DFT results

B substituting for Si at the (114)[1-10] symmetric tilt grain boundary in C11b WSi2, substituting on the most compressed Si site, one solute atom per 0.82 nm² by DFT (r2SCAN) (remark: not checked against measurements) -> segregation energy from a substitutional site in bulk WSi2 (negative if bound) -0.88 eV